Calculated properties

## IrNb3S8 (C2/c), 193Ir Mössbauer spectrum
r2SCAN+rVV10 results
Ir Mössbauer isomer shift with respect to iridium metal: -0.71 mm/s

## AlIr2Ti (I4/mmm, #139), 193Ir Mössbauer effect
r²SCAN results
Ir Mössbauer isomer shift with respect to iridium metal: 0.41 mm/s

## Ge4Ir4LaSr (P4/mmm, #123), 193Ir Mössbauer effect
r²SCAN results
Ir Mössbauer isomer shift with respect to iridium metal: -0.69 mm/s